Computed values

1. Sc2O2S (space group I4/mmm), on the lattice of Sc2O2Se: rSCAN CBM effective mass 5.00 mₑ
2. orthorhombic dicalcium silicide, -3% axial strain along [010] at fixed cross-section: LDA (VWN) (remark: doubtful: the gap is so narrow that the bands may be inverted) CBM effective mass 0.16 mₑ